Computed values

According to r²SCAN, Ti2NiCu [P4/mmm] has an interband ε2 (0.5 eV) of 81, an interband ε2 (0.75 eV) of 57, an interband ε2 (1 eV) of 34, an interband ε2 (1.25 eV) of 20, an interband ε2 (1.5 eV) of 14 and an interband ε2 (2 eV) of 9.5.

According to r²SCAN, LaCoGeSi2 [I4mm] has an interband ε2 (0.5 eV) of 49, an interband ε2 (0.75 eV) of 35, an interband ε2 (1 eV) of 19, an interband ε2 (1.25 eV) of 32, an interband ε2 (1.5 eV) of 33 and an interband ε2 (2 eV) of 25.

At the r²SCAN level, intermetallic Pd₁₂Cu₃Au [P4/mmm] shows an interband ε2 (0.5 eV) of 66, an interband ε2 (0.75 eV) of 43, an interband ε2 (1 eV) of 34, an interband ε2 (1.25 eV) of 28, an interband ε2 (1.5 eV) of 25 and an interband ε2 (2 eV) of 18.

According to r²SCAN, DyAsS [Pnma] has an interband ε2 (0.5 eV) of 22, an interband ε2 (0.75 eV) of 25, an interband ε2 (1 eV) of 21, an interband ε2 (1.25 eV) of 18, an interband ε2 (1.5 eV) of 19 and an interband ε2 (2 eV) of 15.

According to r²SCAN+rVV10, the strontium lanthanum selenide SrLa₅Se₆ [C2/m] has an interband ε2 (3 eV) of 1.1 and an interband ε2 (5 eV) of 7.7.

According to r²SCAN, Hf₃TiC₂Sb₂ [P3m1] has an interband ε2 (0.5 eV) of 42, an interband ε2 (0.75 eV) of 34, an interband ε2 (1 eV) of 28, an interband ε2 (1.25 eV) of 25, an interband ε2 (1.5 eV) of 25 and an interband ε2 (2 eV) of 15.

At the r²SCAN level, intermetallic HfTa₅Mo₄ [P4/mmm] shows an interband ε2 (0.5 eV) of 103, an interband ε2 (0.75 eV) of 77, an interband ε2 (1 eV) of 44, an interband ε2 (1.25 eV) of 24, an interband ε2 (1.5 eV) of 19 and an interband ε2 (2 eV) of 19.

According to r²SCAN, the calcium nickel arsenide CaNi₂As₂ [P4/nmm] has an interband ε2 (3 eV) of 7.5 and an interband ε2 (5 eV) of 8.1.

At the r²SCAN level, Mg₂Pd₆BP [P1̄] shows an interband ε2 (3 eV) of 12 and an interband ε2 (5 eV) of 5.6.

According to r²SCAN, intermetallic Ga₃Sn₂ [R3̄m] has an interband ε2 (0.5 eV) of 97, an interband ε2 (0.75 eV) of 51, an interband ε2 (1 eV) of 50, an interband ε2 (1.25 eV) of 58, an interband ε2 (1.5 eV) of 47 and an interband ε2 (2 eV) of 18.

According to r²SCAN+U, double perovskite BaLaMn₂O₆ has an interband ε2 (0.5 eV) of 2.9, an interband ε2 (0.75 eV) of 2.9, an interband ε2 (1 eV) of 3.0, an interband ε2 (1.25 eV) of 2.9, an interband ε2 (1.5 eV) of 3.1 and an interband ε2 (2 eV) of 3.4.

According to r²SCAN, the tantalum aluminum nitride Ta₃AlN [Cmcm] has an interband ε2 (0.5 eV) of 46, an interband ε2 (0.75 eV) of 37, an interband ε2 (1 eV) of 26, an interband ε2 (1.25 eV) of 27, an interband ε2 (1.5 eV) of 27 and an interband ε2 (2 eV) of 24.

At the r²SCAN level, BaAg3 [Pmmn] shows an interband ε2 (3 eV) of 3.9 and an interband ε2 (5 eV) of 4.1.

According to r²SCAN, intermetallic LuZnSn₂ [P4/nmm] has an interband ε2 (0.5 eV) of 83, an interband ε2 (0.75 eV) of 34, an interband ε2 (1 eV) of 21, an interband ε2 (1.25 eV) of 16, an interband ε2 (1.5 eV) of 18 and an interband ε2 (2 eV) of 26.

At the r²SCAN+rVV10 level, intermetallic SrYbCd₂Bi₄ [I4mm] shows an interband ε2 (3 eV) of 20 and an interband ε2 (5 eV) of 5.9.

According to r²SCAN, the yttrium tungsten carbide Y₅W₂C₇ [Cmmm] has an interband ε2 (3 eV) of 12 and an interband ε2 (5 eV) of 7.7.

According to r²SCAN, intermetallic Ca₃Mg₂Ni₇ [R3̄m] has an interband ε2 (3 eV) of 10 and an interband ε2 (5 eV) of 3.4.

At the r²SCAN level, intermetallic Pd₃GaSn₂ [Cmcm] shows an interband ε2 (0.5 eV) of 60, an interband ε2 (0.75 eV) of 52, an interband ε2 (1 eV) of 30, an interband ε2 (1.25 eV) of 21, an interband ε2 (1.5 eV) of 22 and an interband ε2 (2 eV) of 12.

At the r²SCAN level, intermetallic Hf₂Pd₂Ga₃ [C2/m] shows an interband ε2 (0.5 eV) of 33, an interband ε2 (0.75 eV) of 36, an interband ε2 (1 eV) of 32, an interband ε2 (1.25 eV) of 27, an interband ε2 (1.5 eV) of 31 and an interband ε2 (2 eV) of 26.

According to r²SCAN, intermetallic Pt₄CuSn [C2/m] has an interband ε2 (3 eV) of 9.6 and an interband ε2 (5 eV) of 7.0.

At the r²SCAN level, the lanthanum palladium platinum germanide La₂Pd₄Pt₂Ge [I4/mmm] shows an interband ε2 (0.5 eV) of 85, an interband ε2 (0.75 eV) of 47, an interband ε2 (1 eV) of 30, an interband ε2 (1.25 eV) of 29, an interband ε2 (1.5 eV) of 24 and an interband ε2 (2 eV) of 16.

According to r²SCAN, TaNi2B2 [Cmc21] has an interband ε2 (3 eV) of 15 and an interband ε2 (5 eV) of 9.5.

According to r²SCAN, the calcium palladium phosphide CaPd₂P [Cmcm] has an interband ε2 (3 eV) of 7.8 and an interband ε2 (5 eV) of 5.8.

At the r²SCAN level, calcium ferrite-type NaRh₂O₄ shows an interband ε2 (0.5 eV) of 20, an interband ε2 (0.75 eV) of 7.3, an interband ε2 (1 eV) of 6.3, an interband ε2 (1.25 eV) of 7.2, an interband ε2 (1.5 eV) of 4.9 and an interband ε2 (2 eV) of 2.4.